crystal; case; method; remark; result
tetragonal (P42/nmc) Hf0.5Zr0.5O2 with La on 12.5% of the cation sites, Ce on 6.25% of the cation sites and compensating vacancies on 3.12% of the O sites; stress-free, one quasi-random Hf13Zr13La4Ce2O62 cell; r2SCAN+rVV10; the tetragonal cell is distorted, and is tetragonal only on average; "mean La charge state from Bader partitioning, positive for electron loss 2.15 e; mean Hf charge state from Bader partitioning, positive for electron loss 2.72 e; mean Zr charge state from Bader partitioning, positive for electron loss 2.69 e; mean Ce charge state from Bader partitioning, positive for electron loss 2.41 e; mean O charge state from Bader partitioning, positive for electron loss -1.35 e"
tetragonal P42/nmc phase of Hf0.5Zr0.5O2 with La (12.5% of cation sites) and Ge (6.25% of cation sites), charge-balanced by vacancies on 3.12% of the O sublattice; σ = 0, single SQS configuration, Hf13Zr13La4Ge2O62; r2SCAN+rVV10; the tetragonal cell is distorted, and is tetragonal only on average; "mean La charge state from Bader partitioning, positive for electron loss 2.16 e; mean Hf charge state from Bader partitioning, positive for electron loss 2.72 e; mean Zr charge state from Bader partitioning, positive for electron loss 2.68 e; mean Ge charge state from Bader partitioning, positive for electron loss 2.48 e; mean O charge state from Bader partitioning, positive for electron loss -1.35 e"
antipolar orthorhombic (Pbca) ZrO2 with La on 6.25% of the cation sites and compensating vacancies on 1.56% of the O sites, with the dopants filling adjacent cation planes in turn, normal to the polar phase's b axis; fully relaxed Zr30La2O63 supercell; r2SCAN+rVV10; -; "mean La charge state from Bader partitioning, positive for electron loss 2.14 e; mean Zr charge state from Bader partitioning, positive for electron loss 2.68 e; mean O charge state from Bader partitioning, positive for electron loss -1.35 e"
polar orthorhombic (Pca21) ZrO2 with La on 3.12% of the cation sites, Y on 3.12% of the cation sites and compensating vacancies on 1.56% of the O sites; stress-free, one quasi-random Zr30LaYO63 cell; r2SCAN+rVV10; -; "mean La charge state from Bader partitioning, positive for electron loss 2.12 e; mean Zr charge state from Bader partitioning, positive for electron loss 2.69 e; mean Y charge state from Bader partitioning, positive for electron loss 2.25 e; mean O charge state from Bader partitioning, positive for electron loss -1.35 e"